Calculated properties

[PBE] Na2CrSe2 [Cmc21]: magnetic moment = 0.00 Bohr magnetons per atom
[r²SCANh] Na₂SrTa₂O₇ [I4/mmm]: volume per atom = 13.2 Å³ per atom
[r²SCAN+rVV10] Au₂Sc₃F₁₅ [P1̄]: heat of formation = -2.98 eV/atom
[r2SCAN] Li₃BeF₅ [P2₁]: heat of formation = -3.24 eV/atom
[r2SCAN] BaSr₂Ag₂ [Cmmm]: volume per atom = 38.6 Å³ per atom
[r²SCAN0] PbCl2-type BaBrCl [Pnma]: heat of formation = -2.88 eV/atom
[HSE06] Cu₂GaBS₄ [I4̄2m]: magnetic moment = 0.00 Bohr magnetons per atom
[r2SCAN] Sr₆Sn₂Ge [P6̄2m]: magnetic moment = 0.00 Bohr magnetons per atom